r²SCAN ΔSCF predicts that an O atom (bonded to 2 Zr at 1.91 to 2.05 Å with an angle of 139°; 1.6 Å from the defect's centre; 2.6 Å into the monoclinic ZrO2(010) from the electrode's outer plane) at an O vacancy (4.2 Å into the monoclinic ZrO2(010) from the electrode's outer plane) in a stack of monoclinic ZrO2(010) sandwiched between TiN(001) electrodes with an excess of 5.5 O atoms/nm² (remark: atoms' shifts narrowly missed their lab check; one small model of the interface; the oxide's binding energies are probably too high) has an O 1s BE (vs. E_F, calibrated to one measured line) of 530.63 eV.

r²SCAN+rVV10 predicts that the removal of one surface atom as SrCl2(g) on initially bare tetragonal SrTiO3(001), SrO-ended, after adsorbing 2.5 HCl per nm² (1.21 nm² cell) (remark: not checked against measurements; an upper bound) has a removal energy at the easiest site found, with any ligands taken from the surface of 4.54 eV.

HSE06 gives substitutional Ir on the In site in cubic diindium trioxide (charge +2, spin 1, on the In site with 6 O at a mean 2.18 Å, about Ci symmetry, nucleus: In with 6 O at 2.10 to 2.37 Å, 3.37 Å from the atom with the most spin, mean of 2 alike) an e²Qq/h of ¹¹⁵In of -171 MHz, a η_Q of 0.65, an integrated spin magnetization in the atom's Voronoi volume of 0.009 electrons, a spin-up minus spin-down s occupation in the atom's PAW sphere of 0.003 electrons, an atomic p spin population ρ_p (PAW sphere) of 0.005 electrons and a d-orbital spin population in the atom's PAW sphere of 0.003 electrons.

RPBE//rev-vdW-DF2 gives RuCl2* dissociation to RuCl* + Cl* on the Ru/Si termination of CsCl-type RuSi(110), Si-precovered at 14.4 nm⁻² (0.97 nm² cell) (remark: this method puts whole depositions too far uphill; the surface itself rearranges; an adsorbed state may be short-lived) a ΔE_rxn (species adsorbed separately) of -0.46 eV.

RPBE//rev-vdW-DF2 predicts that the elementary step SiIOC(CH3)(CHC(CH3)(O))* → acac* + SiI* over the Co/Si-terminated CoSi2(110) slab (acac: acetylacetonate) (remark: the saddle has no imaginary mode on a rigid slab; the surface itself rearranges; the barrier may be too low, as DFT didn't follow the whole path) has an E_a from the adsorbed reactant of 0.32 eV.

ωB97M-V/SMD//B3LYP-D4 gives the first transition state in the aqueous cleavage of the Ti-N bond of TiF3-NHTi(OH)3 (a cluster model of the oxidised surface of a nitride of Ti) by HF (3 further explicit waters, etchant at 1 mol/L, a path on which the metal first binds the new group; at this point: Ti-F forms and H transfer) a Wiberg bond index of the Ti–N bond to the leaving group of 0.49, an IAO-derived charge of the titanium center of 1.61 e, an IAO atomic charge on the departing N atom of -0.93 e and a Wiberg bond index of the forming Ti–F bond of 0.04.

optB86b-vdW on r²SCAN geometries predicts that Os on Nb's site in NbB2 (P6/mmm) (remark: not checked against measurements) has a dissolution energy of Os with elemental bulk Os and Nb as reference states of 3.59 eV.

r²SCAN+rVV10 gives an N atom (in C4H12N2Zr; bonded to 2 C and Zr; accepting an H bond from O) of the adsorbed product of the step O-H* + O-Zr(NMe2)3* → (O)2Zr(NMe2)2* + HNMe2 (earlier: Zr(NMe2)4 binds at O-H and loses NMe2 as HNMe2) on (-111)-oriented monoclinic ZrO2 after surface hydroxylation (4.5 × 10¹⁴ OH/cm² in bridging sites) (coverage 0.75 per nm²) (remark: the product may have lower forms) a minimum N–C bond length of 1.45 Å, a maximum bond distance r_max(N–C) of 1.46 Å, a d(N–Zr) of 2.07 Å, an accepted H-bond length (H···acceptor, O donor) of 2.14 Å and a z − z(top heavy atom of the adsorbate-free surface) of 2.2 Å.

ωB97M-V/SMD//B3LYP-D4 with no outer waters predicts that [Sn(C2O4)(OH)]- in aqueous media (distorted trigonal pyramidal, singlet, ligand bound by 2 carboxyl O; ligand, in any protonation state: oxalate) has a lowest Wiberg bond index (WBI) among the Sn–carboxyl O bonds of 0.38, a largest Wiberg bond index between Sn and a carboxyl O of the ligand of 0.39 and a Sn–OH Wiberg bond index of 0.66.

r2SCAN predicts that a Zn atom (bonded to 4 O; 2.39 Å from the defect) at two interstitial H from a split H2 (charge 0; as one H on metal and a hydroxyl; the metals nearest to either H are Zn at 1.7 Å, Zn at 1.7 Å, Zn at 2.3 Å, Zn at 2.4 Å and Zn at 2.6 Å) in non-crystalline In-Zn oxide of metal composition In:Zn = 1:5 (remark: not checked against measurements; a learned potential made the glass; with the core hole its sign may differ) has an initial-state Zn 1s core-level shift (CLS) from the mean Zn binding energy in the defect-free film of 0.49 eV and a Zn 1s binding energy shift in the initial-state approximation, relative to the same atom without the defect of 0.54 eV.

r2SCAN gives a Si dangling bond (backed by two O and one Si) with added CH3 near the interface of SiO2 on Si0.75Ge0.25(110) strained to Si (1.4 Å into the amorphous SiO2 from interface 1) (remark: one site in one model; shallow levels aren't counted; a lower structure may be missing) an equilibrium defect charge state across the full band gap of Si0.75Ge0.25 of 0.00 e.

HSE06 at r²SCAN's lattice predicts that a complex of a native C interstitial and Mg on a lattice site in cubic diamond (carbon) (charge -2, C1 but nearly Cs symmetry, local vibrational mode: the 2nd highest of 2 found about its light atoms, mostly of atoms other than the defect's C) (remark: the defect has a further local mode, which wasn't calculated) has a harmonic wavenumber of 1482 cm^-1.

r²SCAN+rVV10 on rev-vdW-DF2 geometries gives an ordered monolayer of the phosphonic acid C8H19O3P (R-PO(OH)2 → RPO3H* + ½ H2, R = octyl) on bare Rh(111) (3.22 molecules per nm², 1 per cell) (remark: this kind of calculation missed its lab check; such changes were mostly too negative) an overlayer-induced change in work function ΔW of -1.37 eV.

HSE06 predicts that substitutional Zn on the Y site in bixbyite yttrium sesquioxide (charge +2, spin 3/2, on the Y site with 6 O at a mean 2.28 Å, about C3 symmetry, nucleus: Zn with 3 O at 1.94 Å, part of the defect, 2.91 Å from the atom with the most spin) (remark: a lower, rearranged state exists; the ground state is unsure; the isotropic part lacks core polarization) has a zinc-67 hyperfine interaction along the principal axis of weakest coupling of -5.59 MHz, a zinc-67 hyperfine interaction along the principal axis of intermediate coupling strength of -5.93 MHz and a ⁶⁷Zn principal hyperfine coupling constant (largest in magnitude) of -5.93 MHz.

HSE06//r²SCAN+rVV10 gives the removal of one surface atom as SnBr4(g) on hydroxylated rutile SnO2(110), with 4.7 terminal OH and 4.7 bridging OH per nm², after replacing 9.3 OH per nm² by Br (1.29 nm² cell) (remark: not checked against measurements; an upper bound; its electronic state is in doubt; sensitive to the slab's thickness) a removal energy at the easiest site found, with any ligands taken from the surface of 0.57 eV.

TASK on r²SCAN geometries gives InAs (F-43m) with Ca replacing 1.56% of the In atoms (2.8×10²⁰ cm⁻³) (periodic array of neutral dopants, at the undoped r2SCAN+rVV10 lattice, no spin-orbit coupling) (remark: not checked against measurements) a Fermi energy below the valence band edge for jellium doping of the pure host to the same hole density of 0.119 eV.